VASP (HSE06 on PBE+U geometries) predicts that the Ca defect in Ga17In19N36 (layer thickness 10 nm) has a level above the valence edge of 0.5157 eV, a log10 of the SRH lifetime of -7.48 s and a log10 of the internal quantum efficiency at 10 A/cm² of 0.703 %.
PBE gives the (001) surface plane of Ru2KP2 (I4/mmm, no. 139) (another termination) a surface energy of 0.51 J/m2.